DFT results

Task: estimate the rSCAN result for ordered Sn0.875Ge0.125O [Cm].
Answer: hole effective mass (harmonic mean over directions) 0.989 m_e